{"formula": "c-BN", "case": "N(B) defect, charge -1, spin 1/2, about Cs symmetry, nucleus: N with 3 B at 1.48 to 1.51 Å, with the most spin", "xc": "PBEsol on HSE06 geometries", "isotropic ¹⁴N hfcc [MHz]": 54.3, "¹⁴N anisotropic hyperfine constant b (A∥ = a + 2b) [MHz]": 21.1, "e²Qq/h (¹⁴N) [MHz]": -0.49, "Voronoi spin population of the atom [electrons]": 0.365}
{"formula": "reaction of the OH⁻ anion with GaCl₂(H₂O)–SbH₂ (model compound for GaSb) that cleaves the Ga–Sb linkage in water", "case": "with 3 extra water molecules treated explicitly, 1 mol L⁻¹ etchant, via hydrolysis", "xc": "r2SCAN-D4/SMD//B3LYP-D4", "remark": "this method missed its lab check; the change with temperature is unreliable; the metal has fewer neighbors than in many solids, so may react far more easily than its film; the metal may hold too few waters; ωB97M-V's barriers on metals are below measured ones", "log10 k (Eyring, per bond, k in s⁻¹, 80 °C, 1 M etchant)": -1.2}